According to r²SCAN+rVV10, one He atom in TiSi$_{2}$O$_{6}$ with an amorphous structure (at one cell's bottleneck, in a ring of 3 Ti, 4 Si and 7 O atoms, centred 2.07 Å from the nearest atom of the undisturbed glass, closest contact He to O 2.25 Å, at the transition state) (remark: a learned potential made the glass) has a net atomic charge on He (Bader) of -0.02 e, a largest single-atom displacement of the glass network of 0.28 angstrom and a glass strain energy of 0.07 eV.
At the r2SCAN level, the V_C–He complex in C1 Ti1 (Fm-3m) (He next to 6 Ti and 12 C) shows a q$_{Bader}$(He) of -0.12 e and a QTAIM atomic basin volume of He of 5.8 Å^3.
According to r2SCAN, He interstitial migration in Si2 Zr1 (Cmcm) (at the highest saddle for diffusion within the (010) plane, He next to 1 Zr and 2 Si, host Si displaced off the lattice sites) has a q$_{Bader}$(He) of -0.12 e and a QTAIM atomic basin volume of He of 4.7 Å^3.
According to r2SCAN, He interstitial migration in Pd2 Si1 (P-62m) (at the highest saddle for diffusion within the (001) plane, He next to 3 Pd) has a q$_{Bader}$(He) of -0.08 e and a QTAIM atomic basin volume of He of 4.0 Å^3.